According to r2SCAN, the (10-13) face of CaAuPb intermetallic (space group P-6m2, no. 187) (alternative termination) has a surface formation energy of 0.7 J m⁻².
At the r2SCAN level, the (103) face of thorium osmium silicide (ThOsSi3) (space group I4mm, no. 107) shows a surface formation energy of 1.8 J m⁻².
At the PBE level, the (211) face of LaY3 intermetallic (space group Pm-3m, no. 221) shows a surface formation energy of 1.0 J m⁻².
According to r2SCAN+rVV10, Li4Po6Sc5Te4(001) surface (space group C2/m, no. 12) (alternative termination) has a surface formation energy of 0.6 J m⁻².
At the r2SCAN+rVV10 level, the (210) face of HfBe intermetallic (space group Pm-3m, no. 221) shows a surface formation energy of 2.9 J m⁻².
According to r2SCAN, the (110) face of ZrGa2 intermetallic (space group P4/nmm, no. 129) has a surface formation energy of 1.2 J m⁻².
At the r2SCAN level, the (100) face of palladium phosphide (PdP2) (space group C2/c, no. 15) shows a surface formation energy of 1.1 J m⁻².
At the r2SCAN level, the (0001) face of calcium rhodium silicide (Ca2RhSi3) (space group P6/mmm, no. 191) shows a surface formation energy of 1.2 J m⁻².
At the r2SCAN+rVV10 level, antifluorite Cl6K2Pd(110) surface shows a surface formation energy of 0.2 J m⁻².
According to PBE, the (211) face of Th2Hg intermetallic (space group I4/mcm, no. 140) has a surface formation energy of 1.0 J m⁻².
At the r2SCAN level, the (100) face of cobalt aluminum oxide (CoAl3O6) (space group P2, no. 3) (spin polarisation off) shows a surface formation energy of 1.9 J m⁻².
According to r2SCAN+rVV10, the (121) face of BaPd2 intermetallic (space group Imma, no. 74) has a surface formation energy of 0.8 J m⁻².
At the r2SCAN+rVV10 level, the (111) surface of Sn2GeN4 (space group Fd-3m) shows a surface formation energy of 2.1 J m⁻².
According to r2SCAN+rVV10, the (110) face of palladium thorium selenide (Pd3ThSe4) (space group Pm-3n, no. 223) (alternative termination) has a surface formation energy of 0.8 J m⁻².
According to r2SCAN+rVV10, the (331) surface of half-Heusler LiMgP (space group F-43m) has a surface formation energy of 0.9 J m⁻².
At the PBE level, the (10-10) surface of LaRh3B2 (space group P6/mmm) shows a surface formation energy of 1.8 J m⁻².
At the r2SCAN+rVV10 level, the (001) face of nickel zirconium telluride (NiZrTe) (space group I4/mmm, no. 139) (spin polarisation off) (remark: perhaps lowered by a distortion) shows a surface formation energy of 0.2 J m⁻².
According to r2SCAN, Lu2O2S(0001) surface (space group P63/mmc, no. 194) has a surface formation energy of 1.1 J m⁻².
At the PBE level, the (010) face of ThNi intermetallic (space group Cmcm, no. 63) (spin polarisation off) shows a surface formation energy of 1.0 J m⁻².
According to r2SCAN, the (103) face of thorium vanadium silicide (ThV2Si2) (space group I4/mmm, no. 139) has a surface formation energy of 1.7 J m⁻².
According to PBE, the (10-12) face of BaRh2 intermetallic (space group P6/mmm, no. 191) has a surface formation energy of 0.9 J m⁻².
At the r2SCAN+rVV10 level, spinel MgO4Rh2(331) surface (remark: may be polar) shows a surface formation energy of 2.3 J m⁻².
According to r2SCAN+rVV10, the (001) surface of GaThTe (space group P4/nmm) has a surface formation energy of 0.6 J m⁻².
According to r2SCAN+rVV10, L12 Pd3Ti(110) surface (space group Pm-3m, no. 221) has a surface formation energy of 2.4 J m⁻².
At the r2SCAN level, perovskite F3KMg(100) surface (space group Pm-3m, no. 221) shows a surface formation energy of 0.6 J m⁻².
At the r2SCAN level, the (111) face of Sr2Pd6Tl intermetallic (space group C2/m, no. 12) shows a surface formation energy of 1.0 J m⁻².
According to r2SCAN+rVV10, the (10-10) surface of GeTe (space group P63mc) has a surface formation energy of 0.3 J m⁻².
According to r2SCAN+rVV10, the (110) face of LuAu4 intermetallic (space group I4/m, no. 87) has a surface formation energy of 1.6 J m⁻².
According to r2SCAN, the (112) face of calcium gold silicide (CaAu2Si2) (space group I4/mmm, no. 139) has a surface formation energy of 0.9 J m⁻².
According to PBE, Lu4N3O(100) surface (space group Pm-3m, no. 221) has a surface formation energy of 1.1 J m⁻².
At the r2SCAN+rVV10 level, the (100) face of Ac3In intermetallic (space group Pm-3m, no. 221) shows a surface formation energy of 0.8 J m⁻².
At the r2SCAN level, the (001) surface of Ca4LaO5 (space group I4/m) shows a surface formation energy of 0.6 J m⁻².